First-principles data

low-density amorphous structure of InGaZnO4 at 5.53 grams per cubic centimetre, Zn atom (bonded to 4 O; 3.14 Å from the defect) at an O vacancy holding one H (charge -1; as H on metal; the missing O was bonded to 2 In and 1 Ga; nearest metals In at 1.9 Å, Ga at 1.9 Å, In at 2.1 Å, Zn at 3.9 Å and Zn at 3.9 Å) by DFT-r2SCAN (remark: not checked against measurements; a learned potential made the glass; metals trap two of the electrons, and in HSE06 such forms are almost never as stable as charge +1; without the cell's charged background, about 0.2 eV higher per unit of positive charge; with the core hole its sign may differ) → Zn 1s binding energy shift without final-state effects, relative to the Zn average in the defect-free film 0.15 eV, initial-state Zn 1s core-level binding energy shift relative to the same atom in the defect-free structure -0.09 eV
amorphous phase of In-Ga-Zn-O with 3:2:1 cation stoichiometry, Zn atom (neighbours O at 1.98, 2.06, 2.09 and 2.19 Å; H at 1.81 Å; nearest metal In at 3.15 Å; 1.81 Å from the defect) at interstitial H (charge -1; as H on metal; nearest metals Zn at 1.8 Å, In at 1.9 Å, Ga at 2.9 Å, Zn at 3.1 Å and In at 3.1 Å) by DFT-r2SCAN (remark: not checked against measurements; a learned potential made the glass; usually not the lowest form at this charge; without the cell's charged background, about 0.2 eV higher per unit of positive charge; with the core hole its sign may differ) → Zn 1s binding energy shift without final-state effects, relative to the Zn average in the defect-free film 0.13 eV, initial-state Zn 1s core-level binding energy shift relative to the same atom in the defect-free structure 0.08 eV
amorphous phase of In-Ga-Zn-O with 1:3:6 cation stoichiometry, Zn atom (bonded to 4 O; 4.00 Å from the defect) at interstitial H (charge +1; as a hydroxyl; nearest metals Zn at 2.5 Å, Zn at 2.7 Å, In at 2.7 Å, Zn at 2.7 Å and Ga at 2.8 Å) by DFT-r2SCAN (remark: not checked against measurements; a learned potential made the glass; includes a lasting rearrangement of the glass; without the cell's charged background, about 0.2 eV higher per unit of positive charge; with the core hole its sign may differ) → Zn 1s binding energy shift without final-state effects, relative to the Zn average in the defect-free film 0.14 eV, initial-state Zn 1s core-level binding energy shift relative to the same atom in the defect-free structure 0.16 eV
amorphous In-Ga-Zn oxide (In:Ga:Zn = 2:1:3), Zn atom (bonded to 4 O; 2.11 Å from the defect) at an O vacancy (charge +2; the missing O was bonded to 2 In and 1 Zn; nearest metals Zn at 2.1 Å, In at 2.2 Å, In at 2.3 Å, In at 3.3 Å and Zn at 3.5 Å) by DFT-r2SCAN (remark: not checked against measurements; a learned potential made the glass; without the cell's charged background, about 0.2 eV higher per unit of positive charge; with the core hole its sign may differ) → Zn 1s binding energy shift without final-state effects, relative to the Zn average in the defect-free film 0.68 eV, initial-state Zn 1s core-level binding energy shift relative to the same atom in the defect-free structure 0.77 eV
amorphous phase of In-Ga-Zn-O with 4:2:3 cation stoichiometry, Zn atom (bonded to 4 O; 3.89 Å from the defect) at an O vacancy holding two H (charge 0; as two H on metals; the missing O was bonded to 3 In; nearest metals In at 1.9 Å, In at 2.2 Å, In at 2.3 Å, Zn at 2.9 Å and Zn at 3.2 Å) by DFT-r2SCAN (remark: not checked against measurements; a learned potential made the glass; with the core hole its sign may differ) → Zn 1s binding energy shift without final-state effects, relative to the Zn average in the defect-free film -0.35 eV, initial-state Zn 1s core-level binding energy shift relative to the same atom in the defect-free structure -0.05 eV
amorphous In-Zn oxide (In:Zn = 1:5), Zn atom (bonded to 4 O and 1 H; to 4 O without the defect; 1.78 Å from the defect) at an O vacancy holding two H (charge 0; as two H on metals; the missing O was bonded to 1 In and 3 Zn; nearest metals Zn at 2.0 Å, Zn at 2.1 Å, In at 2.4 Å, Zn at 2.6 Å and Zn at 2.6 Å) by DFT-r2SCAN (remark: not checked against measurements; a learned potential made the glass; with the core hole its sign may differ) → Zn 1s binding energy shift without final-state effects, relative to the Zn average in the defect-free film 0.36 eV, initial-state Zn 1s core-level binding energy shift relative to the same atom in the defect-free structure -0.23 eV
amorphous phase of In-Ga-Zn-O with 1:1:4 cation stoichiometry, Zn atom (bonded to 5 O; 3.96 Å from the defect) at an O vacancy holding one H (charge -1; as H on metal; the missing O was bonded to 1 In and 3 Zn; nearest metals Zn at 1.6 Å, Zn at 1.8 Å, In at 2.0 Å, Zn at 2.1 Å and Zn at 3.5 Å) by DFT-r2SCAN (remark: not checked against measurements; a learned potential made the glass; it may ionize in a larger cell; metals trap two of the electrons, and in HSE06 such forms are almost never as stable as charge +1; without the cell's charged background, about 0.2 eV higher per unit of positive charge; with the core hole its sign may differ) → Zn 1s binding energy shift without final-state effects, relative to the Zn average in the defect-free film 0.15 eV, initial-state Zn 1s core-level binding energy shift relative to the same atom in the defect-free structure -0.12 eV
amorphous In-Ga-Zn oxide (In:Ga:Zn = 1:1:2), Zn atom (bonded to 4 O; to 5 O without the defect; 2.04 Å from the defect) at an O vacancy (charge +2; the missing O was bonded to 1 In and 3 Zn; nearest metals Zn at 2.0 Å, Zn at 2.0 Å, Zn at 2.3 Å, In at 2.4 Å and In at 3.3 Å) by DFT-r2SCAN (remark: not checked against measurements; a learned potential made the glass; includes a lasting rearrangement of the glass; without the cell's charged background, about 0.2 eV higher per unit of positive charge; with the core hole its sign may differ) → Zn 1s binding energy shift without final-state effects, relative to the Zn average in the defect-free film 0.27 eV, initial-state Zn 1s core-level binding energy shift relative to the same atom in the defect-free structure 0.55 eV
amorphous In-Zn oxide (In:Zn = 1:3), Zn atom (bonded to 3 O; to 4 O without the defect; 2.52 Å from the defect) at an O vacancy holding one H (charge +1; as H on metal; the missing O was bonded to 1 In and 3 Zn; nearest metals Zn at 1.9 Å, Zn at 1.9 Å, Zn at 2.5 Å, In at 2.7 Å and In at 3.3 Å) by DFT-r2SCAN (remark: not checked against measurements; a learned potential made the glass; the structure isn't a minimum in HSE06; without the cell's charged background, about 0.2 eV higher per unit of positive charge; with the core hole its sign may differ) → Zn 1s binding energy shift without final-state effects, relative to the Zn average in the defect-free film 0.91 eV, initial-state Zn 1s core-level binding energy shift relative to the same atom in the defect-free structure 0.81 eV
amorphous In-Ga-Zn oxide (In:Ga:Zn = 2:1:2), Zn atom (bonded to 4 O; 3.79 Å from the defect) at an O vacancy (charge +2; the missing O was bonded to 2 In and 2 Zn; nearest metals Zn at 1.8 Å, In at 2.3 Å, Zn at 2.9 Å, In at 2.9 Å and Zn at 3.2 Å) by DFT-r2SCAN (remark: not checked against measurements; a learned potential made the glass; without the cell's charged background, about 0.2 eV higher per unit of positive charge; with the core hole its sign may differ) → Zn 1s binding energy shift without final-state effects, relative to the Zn average in the defect-free film 0.04 eV, initial-state Zn 1s core-level binding energy shift relative to the same atom in the defect-free structure 0.08 eV
non-crystalline Ga-Zn oxide of metal composition Ga:Zn = 1:1, Zn atom (bonded to 4 O; 2.47 Å from the defect) at an O vacancy (charge +2; the missing O was bonded to 1 Ga and 3 Zn; nearest metals Zn at 2.0 Å, Zn at 2.3 Å, Zn at 2.5 Å, Ga at 3.2 Å and Ga at 3.2 Å) by DFT-r2SCAN (remark: not checked against measurements; a learned potential made the glass; includes a lasting rearrangement of the glass; without the cell's charged background, about 0.2 eV higher per unit of positive charge; with the core hole its sign may differ) → Zn 1s binding energy shift without final-state effects, relative to the Zn average in the defect-free film 0.94 eV, initial-state Zn 1s core-level binding energy shift relative to the same atom in the defect-free structure 0.56 eV
amorphous phase of In-Ga-Zn-O with 5:1:6 cation stoichiometry, Zn atom (bonded to 4 O; 3.72 Å from the defect) at an O vacancy (charge +2; the missing O was bonded to 4 In; nearest metals In at 1.7 Å, In at 2.1 Å, In at 2.3 Å, In at 2.5 Å and Zn at 3.2 Å) by DFT-r2SCAN (remark: not checked against measurements; a learned potential made the glass; includes a lasting rearrangement of the glass; without the cell's charged background, about 0.2 eV higher per unit of positive charge; with the core hole its sign may differ) → Zn 1s binding energy shift without final-state effects, relative to the Zn average in the defect-free film -0.14 eV, initial-state Zn 1s core-level binding energy shift relative to the same atom in the defect-free structure -0.06 eV